Simulation summary

WTaS2Se2 [P-6m2], +1.12% shear strain between [11-20] and [0001]
functional: optB88-vdW
density of states N(E) averaged over approximately EF ± 0.2 eV: 0.437 states/eV per atom
E_strain: 0.080 meV per atom
shear stress σs: 0.110 GPa

ThCr2Si2-type BaRh2As2 [I4/mmm, #139]
functional: PBEsol
density of states N(E) averaged over approximately EF ± 0.2 eV: 0.653 states/eV per atom

rock-salt ScSb
functional: LDA
density of states N(E) averaged over approximately EF ± 0.2 eV: 0.188 states/eV per atom
mean carrier speed at the Fermi energy: 6.947 10⁵ m/s

TiNb [Cmmm, #65]
functional: TPSS
density of states N(E) averaged over approximately EF ± 0.2 eV: 1.598 states/eV per atom
mean carrier speed at the Fermi energy: 3.836 10⁵ m/s